{"compound": "orthorhombic platinum digermanide (PtGe2)", "space_group": "Pnnm", "system": "(110) slab, 4.2 Å film", "method": "r2SCAN", "workfunction [eV]": 5.07}
{"compound": "TiZnGa", "space_group": "P63/mmc", "system": "(11-20) surface, 4.2 Å film", "method": "PBEsol", "workfunction [eV]": 4.58}
{"compound": "rhombohedral RhTeS2", "space_group": "R-3m", "system": "(11-20) slab, 7.1 Å film", "method": "PBEsol", "workfunction [eV]": 4.99}
{"compound": "hexagonal VCoSi", "space_group": "P63mc", "system": "(11-20) slab, 3.9 Å film", "method": "optB88-vdW", "workfunction [eV]": 4.62}
{"compound": "rhombohedral MgCo4Ga3", "space_group": "R-3m", "system": "(11-20) slab, 10.1 Å film", "method": "HISS", "workfunction [eV]": 4.35}
{"compound": "orthorhombic Ni4Al", "space_group": "Imma", "system": "(001) slab, 5.9 Å film", "method": "PBEsol+SOC", "workfunction [eV]": 4.46}
{"compound": "triclinic Pd8GaTe2", "space_group": "P-1", "system": "(001) slab, 12.7 Å film", "method": "rev-vdW-DF2", "remark": "doubtful: the cells may differ in a second way, such as a distortion that only some of them made, so their differences needn't come from the stated change", "workfunction [eV]": 4.67}
{"compound": "cubic TiRhCoZn", "space_group": "F-43m", "system": "(110) slab, 6.2 Å film", "method": "HISS", "workfunction [eV]": 4.23}
{"compound": "tetragonal MgInAl", "space_group": "P4/nmm", "system": "(100) slab, 6.2 Å film", "method": "LDA", "workfunction [eV]": 4.15}
{"compound": "NiAu2", "system": "film, in (001) orientation,, about 13 Å thick, with Ag for the outermost Au", "method": "LDA", "workfunction [eV]": 4.42}
{"compound": "monoclinic Ru4Ni3", "space_group": "C2/m", "system": "(001) slab, 22.8 Å film", "method": "HSE06", "workfunction [eV]": 4.76}
{"compound": "Heusler MnRh2Al", "system": "(110) slab, 8.4 Å film", "method": "r2SCAN", "workfunction [eV]": 4.64}
{"compound": "monoclinic germanium carbide (GeC)", "space_group": "P2/m", "system": "2D form, 3 layers", "method": "r2SCAN+D3(BJ)", "workfunction [eV]": 4.42}
{"compound": "YTaGe", "space_group": "P4/nmm", "system": "(100) surface, 6.0 Å film", "method": "HSE06", "workfunction [eV]": 3.82}
{"compound": "monoclinic LaZnAl", "space_group": "C2/m", "system": "(001) slab, 10.9 Å film", "method": "r2SCAN+SOC", "workfunction [eV]": 2.66}
{"compound": "orthorhombic Pt3Si", "system": "(100) slab, 8.3 Å film", "method": "r2SCAN+rVV10", "workfunction [eV]": 5.09}
{"compound": "tetragonal CaNiSiGe2", "space_group": "I4mm", "system": "(100) slab, 8.4 Å film", "method": "vdW-DF-cx", "workfunction [eV]": 4.23}
{"compound": "CaLa", "system": "(110) film, about 10 Å thick ({100} on the underlying cubic axes), with Li for the outermost Ca", "method": "PBEsol", "workfunction [eV]": 2.92}
{"compound": "trigonal WTiSiC3", "space_group": "P3m1", "system": "(11-20) slab, 7.9 Å film", "method": "r2SCAN", "workfunction [eV]": 4.09}
{"compound": "monoclinic Hf3TaSe8", "space_group": "P2/m", "system": "2D form, 1 layer", "method": "rVV10", "workfunction [eV]": 5.11}
{"compound": "cubic HfMnIrRh", "space_group": "F-43m", "system": "(110) slab, 4.4 Å film", "method": "HISS", "remark": "doubtful", "workfunction [eV]": 4.20}
{"compound": "orthorhombic Nb5Te", "space_group": "Cmmm", "system": "(010) slab, 13.7 Å film", "method": "TASK", "workfunction [eV]": 4.49}
{"compound": "tetragonal Hf2WSi2", "space_group": "P4/mbm", "system": "(100) slab, 13.2 Å film", "method": "HSE06", "workfunction [eV]": 4.12}
{"compound": "cubic TaRu2Fe", "space_group": "Fm-3m", "system": "(110) slab, 6.5 Å film", "method": "LDA", "workfunction [eV]": 4.80}
{"compound": "monoclinic Pd3AgZn", "space_group": "C2/m", "system": "(001) slab, 7.0 Å film", "method": "HSE06", "workfunction [eV]": 4.38}
{"compound": "monoclinic Ag2BrCl3", "space_group": "Pm", "system": "2D form, 1 layer", "method": "LDA", "remark": "doubtful", "workfunction [eV]": 7.00}
{"compound": "hexagonal Zr3Ir2PdAl3", "space_group": "P-62m", "system": "(10-10) slab, 12.3 Å film", "method": "optB88-vdW", "workfunction [eV]": 3.69}
{"compound": "orthorhombic Rh5Ge3", "space_group": "Pbam", "system": "(100) slab, 5.4 Å film", "method": "r2SCAN", "workfunction [eV]": 4.55}
{"compound": "cubic TaCoCuAl", "space_group": "F-43m", "system": "(110) slab, 10.5 Å film", "method": "r2SCAN+rVV10", "workfunction [eV]": 4.82}
{"compound": "Mn2FeGa", "system": "film, in (110) orientation,, about 8 Å thick, with Al for the outermost Ga", "method": "r2SCAN", "remark": "doubtful", "workfunction [eV]": 4.72}
{"compound": "hexagonal YbHg2", "space_group": "P6/mmm", "system": "(11-20) slab, 9.7 Å film", "method": "HSE06", "workfunction [eV]": 3.78}
{"compound": "cubic MgScZnIn", "space_group": "F-43m", "system": "(110) slab, 16.8 Å film", "method": "PBEsol", "workfunction [eV]": 4.17}